With HSE06 hybrid DFT, we obtain for Si3Te4 (R-3m, no. 166) (remark: doubtful: it includes the strain energy of another functional's geometry) an enthalpy of formation of 0.11 eV/atom.